Calculated properties

At the DFT (r2SCAN) level, NbSi2 (P6222) (C40 structure, in shear on (11-20) along [0001], other stresses relaxed) (remark: not checked against measurements; approximate; only a few wavevectors were tested) shows an ideal strength (true stress, limited by elastic instability) of 23.8 GPa and a shear strain (engineering) at the first loss of stability of 20.8 %.
At the DFT (r2SCAN) level, nickel monosilicide (Pnma, orthorhombic) (MnP-type phase, cell edges b < a < c, uniaxial strain ⊥ (010), laterally clamped) (remark: not checked against measurements; approximate; only a few wavevectors were tested) shows a Cauchy stress at the first lattice instability (soft-phonon type) of 27.3 GPa and a tensile ε<sub>eng</sub> at instability onset of 14.7 %.
According to DFT (r2SCAN), platinum dialuminide (Fm-3m, cubic) (cubic fluorite, compressed along [111] with the remaining strain components free to relax) (remark: not checked against measurements; approximate; only a few wavevectors were tested) has a Cauchy stress at the first lattice instability (soft-phonon type) of 10.3 GPa and a nominal compressive strain at the onset of instability of 7.0 %.